Ta$_{11}$Ru(001) surface (Immm), 20.6 Å thin film by HISS -> near-Fermi-level density of states (DOS, window half-width ≈ 0.2 eV) 0.798 states/eV per atom
CaMnFeGe$_2$ (I$\bar{4}$m2) by DFT (PBEsol) -> near-Fermi-level density of states (DOS, window half-width ≈ 0.2 eV) 0.560 states/eV per atom, spin polarization near the Fermi level -31.67 %, highest spin magnetic moment among all atomic sites 2.215 Bohr magnetons
Pt2Pd2Ni5 (C2/m), (100) surface, 10.4 Å film by AM05 -> near-Fermi-level density of states (DOS, window half-width ≈ 0.2 eV) 1.754 states/eV per atom, spin polarization near the Fermi level -70.04 %, highest spin magnetic moment among all atomic sites 0.862 Bohr magnetons
Pt$_2$ZnGe$_2$(10$\bar{1}$0) surface (P$\bar{3}$m1), 11.2 Å thin film by r2SCAN meta-GGA (remark: doubtful) -> near-Fermi-level density of states (DOS, window half-width ≈ 0.2 eV) 0.359 states/eV per atom
ScHfTi$_2$Sb$_2$(100) surface (I4mm), 7.9 Å thin film by DFT (PBEsol) -> near-Fermi-level density of states (DOS, window half-width ≈ 0.2 eV) 1.368 states/eV per atom
Zr$_2$Ni$_2$Sb(101) surface (P4/mbm), 9.6 Å thin film by HSE06 hybrid DFT -> near-Fermi-level density of states (DOS, window half-width ≈ 0.2 eV) 0.435 states/eV per atom
Nb$_3$W (R$\bar{3}$m) by DFT (PBEsol) -> near-Fermi-level density of states (DOS, window half-width ≈ 0.2 eV) 1.113 states/eV per atom, average Fermi velocity 5.638 10⁵ m/s, Hill-averaged shear modulus G$_H$ 40.25 GPa, E$_{VRH}$ 113.6 GPa, elastic constant C$_{11}$ 262.6 GPa, elastic constant C$_{12}$ 179.7 GPa
Mg$_2$Pd(100) surface (I4/mcm), 12.6 Å thin film by r2SCAN meta-GGA (remark: doubtful) -> near-Fermi-level density of states (DOS, window half-width ≈ 0.2 eV) 0.444 states/eV per atom
TiRhP(10$\bar{1}$0) surface (P$\bar{6}$2m), 10.8 Å thin film by DFT (PBEsol) -> near-Fermi-level density of states (DOS, window half-width ≈ 0.2 eV) 0.988 states/eV per atom
Au$_4$Cu(101) surface (I4/mmm), 8.5 Å thin film by DFT-LDA -> near-Fermi-level density of states (DOS, window half-width ≈ 0.2 eV) 0.302 states/eV per atom
Sc$_3$Zn$_4$Si$_2$ (P$\bar{6}$2m) by HISS -> near-Fermi-level density of states (DOS, window half-width ≈ 0.2 eV) 0.267 states/eV per atom
Cr$_4$Ni(010) surface (Fmmm), 7.7 Å thin film by HSE06 hybrid DFT -> near-Fermi-level density of states (DOS, window half-width ≈ 0.2 eV) 0.674 states/eV per atom
Zr$_3$Ta$_2$C$_5$ (C2/m) by AM05 -> near-Fermi-level density of states (DOS, window half-width ≈ 0.2 eV) 0.247 states/eV per atom
Zr$_2$SbP (P6$_3$/mmc) by r2SCAN meta-GGA -> near-Fermi-level density of states (DOS, window half-width ≈ 0.2 eV) 0.248 states/eV per atom
CaPd$_2$Au$_4$(101) surface (I4/mmm), 4.2 Å thin film by r2SCAN+SOC (remark: doubtful) -> near-Fermi-level density of states (DOS, window half-width ≈ 0.2 eV) 0.409 states/eV per atom
Mg$_3$RhAg$_2$(10$\bar{1}$0) surface (P$\bar{3}$m1), 7.8 Å thin film by mTASK (remark: doubtful) -> near-Fermi-level density of states (DOS, window half-width ≈ 0.2 eV) 0.316 states/eV per atom
La2NiS (Cmcm), (001) surface, 4.1 Å film by HSE06 hybrid DFT (remark: doubtful) -> near-Fermi-level density of states (DOS, window half-width ≈ 0.2 eV) 0.592 states/eV per atom
La3Bi2Te (Immm), (001) surface, 13.8 Å film by r2SCAN+D3(BJ)-ATM+SOC -> near-Fermi-level density of states (DOS, window half-width ≈ 0.2 eV) 0.588 states/eV per atom
Co$_3$NiCu$_2$(11$\bar{2}$0) surface (P$\bar{6}$m2), 7.4 Å thin film by HISS (remark: doubtful: the cells may be in different spin or electronic states, so their differences needn't come from the stated change) -> near-Fermi-level density of states (DOS, window half-width ≈ 0.2 eV) 0.237 states/eV per atom, spin polarization near the Fermi level 20.34 %
MoFe4 (I4/m), (110) surface, 4.5 Å film by PBEsol+SOC (remark: doubtful) -> near-Fermi-level density of states (DOS, window half-width ≈ 0.2 eV) 1.180 states/eV per atom, highest spin magnetic moment among all atomic sites 2.532 Bohr magnetons, magnitude of the largest atomic orbital magnetic moment 0.081 Bohr magnetons
Ni$_6$Cu$_3$Sn$_2$Sb(10$\bar{1}$0) surface (P$\bar{3}$m1), 10.8 Å thin film by DFT (PBEsol) -> near-Fermi-level density of states (DOS, window half-width ≈ 0.2 eV) 0.643 states/eV per atom
Cu$_4$Al(100) surface (I4/m), 8.6 Å thin film by HSE06 hybrid DFT -> near-Fermi-level density of states (DOS, window half-width ≈ 0.2 eV) 0.202 states/eV per atom
Hf2Rh2Au (P4/mbm), (100) surface, 7.4 Å film by HSE06 hybrid DFT (remark: doubtful) -> near-Fermi-level density of states (DOS, window half-width ≈ 0.2 eV) 0.522 states/eV per atom
Zr$_3$Ga$_3$Al, (100) thin film, around 10 Å in thickness, indices relative to the ordered structure's axes, outermost Al exchanged for Cd by DFT-LDA -> near-Fermi-level density of states (DOS, window half-width ≈ 0.2 eV) 0.654 states/eV per atom